{"formula": "HfZrO4", "sg": "Pc, No. 7", "case": "complex of a scandium substitutional on hafnium and a silicon substitutional on hafnium, polar orthorhombic phase, Hf and Zr in alternate (001) planes, charge 0, spin 1/2, about C1 symmetry, nucleus: O with 1 Sc at 2.04 Å, 1 Zr at 2.10 Å and 1 Hf at 2.17 Å, 2.93 Å from the atom with the most spin", "xc": "r2SCAN on HSE06 geometries", "remark": "a lower, rearranged state exists; in a test radical the isotropic part was over 25% off the all-electron value", "¹⁷O Fermi contact term [MHz]": -6.21, "anisotropic part b of the ¹⁷O hyperfine interaction (A∥ = a_iso + 2b) [MHz]": -4.65}
{"formula": "amorphous In-Ga-O with In:Ga = 2:1", "case": "O atom (bonded to 1 In and 2 Ga at 1.87 to 2.16 Å), no defects, quench #6", "xc": "LAK on r2SCAN geometries", "remark": "such values missed their lab check; a learned potential made the glass", "NQCC C_Q for ¹⁷O [MHz]": 4.14}
{"formula": "amorphous Ga-Zn oxide (Ga:Zn = 1:5)", "case": "O atom (bonded to 1 Ga and 3 Zn; to 1 Ga and 2 Zn without the defect; 3.08 Å from the defect) at interstitial H (charge -1; as H on metal; nearest metals Zn at 1.5 Å, Zn at 2.0 Å, Zn at 2.7 Å, Zn at 2.8 Å and Zn at 3.0 Å)", "xc": "LAK on r2SCAN geometries", "remark": "such values missed their lab check; a learned potential made the glass; usually not the lowest form at this charge", "NQCC C_Q for ¹⁷O [MHz]": 3.55}
{"formula": "β-phase Si3N4 (0001) surface functionalized with NH2 at 6.0 groups/nm² and NH at 6.0 groups/nm²", "case": "etch step (*N)2(*NH)SiCl + HCl(g) + H2O(g) → (*N)(*NH)SiCl2 + *NH + H2O(g) (HCl breaking the Si-N back bond (to *N), with H2O as the proton's relay), A_cell = 1.50 nm²", "xc": "rev-vdW-DF2//r2SCAN+rVV10", "remark": "r2SCAN+rVV10 missed its lab check on barriers; a higher saddle may lie on the way; a proton is already shared or passed in the adsorbed state", "reaction barrier measured from the adsorbed initial state [eV]": 3.04}